Calculated properties

When Bi2ClO4Y (space group P4/mmm) is calculated with GGA-PBEsol, the static εr is 24.5.
When Al6CuRh (space group P-6m2) (external pressure of 2.5 GPa) is calculated with GGA-PBEsol, the D(E) averaged from about 0.2 eV below to about 0.2 eV above EF is 0.343 states/eV per atom.
When cubic perovskite Cl3PbRb is calculated with vdW-DF2, the directionally averaged hole effective mass (harmonic mean) is 0.210 m_0.
We ran LAK on MoSb2 (space group Pnnm) and found that its D(E) averaged from about 0.4 eV below to about 0.4 eV above EF is 0.679 states/eV per atom.